First-principles data

HSE06 gives AlPTe₂Se₂ in P1, #1 a bulk elastic modulus of 17 GPa.